First-principles data

Zr-Nb-Al compound ZrNbAl<sub>4</sub> (P6/mmm, no. 191)
functional: vdW-DF-cx
formation energy from the elements: -0.29 eV per atom

Ca-Ag compound Ca<sub>3</sub>Ag (P-6m2, no. 187)
functional: MACE-MPA-0 (machine-learned potential)
formation energy from the elements: -0.09 eV per atom

anti-NiAs-type NbN
functional: PET-OMat-S (machine-learned potential)
formation energy from the elements: -1.07 eV per atom
measured: NbN (phase not stated): formation enthalpy -236.4 kJ/mol (298.15 K)

GaAl<sub>4</sub>P<sub>4</sub>As (Imm2, no. 44)
functional: DFT (r2SCAN)
formation energy from the elements: -0.68 eV per atom

CuCNTe (P6<sub>3</sub>mc, no. 186)
functional: PBEsol+D3
formation energy from the elements: 0.56 eV per atom

Ti-Ag-Pd-Ga compound Ti<sub>2</sub>AgPdGa<sub>2</sub> (P-6m2, no. 187)
functional: PET-OMAD-S (machine-learned potential)
formation energy from the elements: -0.45 eV per atom

SnZn<sub>2</sub>S<sub>2</sub>Se (P3m1, no. 156)
functional: DFT (r2SCAN)
formation energy from the elements: -0.62 eV per atom

tin silicide Sn<sub>7</sub>Si<sub>9</sub> (R3m, no. 160)
functional: DFT-PBEsol
formation energy from the elements: 0.17 eV per atom

In<sub>3</sub>PSb<sub>2</sub> (Pmm2, no. 25)
functional: AM05
remark: doubtful: it includes the strain energy of another functional's geometry
formation energy from the elements: -0.10 eV per atom

Hf3TaPd2Sb6 (Fmm2)
functional: PET-MAD-S 1.6 (machine-learned potential)
formation energy from the elements: -0.43 eV per atom

CdBeSi<sub>2</sub>P<sub>4</sub> (I-4, no. 82)
functional: PET-OMAD-S (machine-learned potential)
formation energy from the elements: -0.27 eV per atom

YAlV2O8 (I-4)
functional: DFT-PBEsol
formation energy from the elements: -2.70 eV per atom

InGa<sub>4</sub>P<sub>2</sub>Bi<sub>3</sub> (R3m, no. 160)
functional: hybrid DFT (HSE06)
formation energy from the elements: -0.12 eV per atom

Mg-Sc-Cu compound Mg<sub>2</sub>ScCu<sub>3</sub> (P4/mmm, no. 123)
functional: MACE-MPA-0 (machine-learned potential)
formation energy from the elements: -0.15 eV per atom

copper silicide Cu<sub>4</sub>Si (I4/m, no. 87)
functional: hybrid DFT (HSE06)
formation energy from the elements: -0.05 eV per atom

barium gold silicide Ba<sub>2</sub>AuSi (R3m, no. 160)
functional: hybrid DFT (HSE06)
formation energy from the elements: -0.54 eV per atom

GeSn<sub>9</sub> (R3m, no. 160)
functional: hybrid DFT (HSE06)
formation energy from the elements: 0.03 eV per atom

Zr2Cd3 (P4/nmm)
functional: hybrid DFT (HSE06)
formation energy from the elements: -0.14 eV per atom

ZrPd5Ga (P4/mmm)
functional: SCAN+rVV10
formation energy from the elements: -0.79 eV per atom

ZrPt<sub>4</sub>S<sub>5</sub>Se<sub>5</sub> (P3m1, no. 156)
functional: r2SCAN+D3(BJ)
formation energy from the elements: -0.72 eV per atom

D022 Ni<sub>3</sub>W
functional: DFT-PBEsol
formation energy from the elements: -0.11 eV per atom

Cd2MgS2Te (Imm2)
functional: DFT-PBEsol
formation energy from the elements: -0.74 eV per atom

RbK3Na2As2 (P3m1)
functional: r2SCAN-L
formation energy from the elements: -0.47 eV per atom

ZrTiSe3Te (P3m1)
functional: SCAN
remark: doubtful: it includes the strain energy of another functional's geometry
formation energy from the elements: -1.27 eV per atom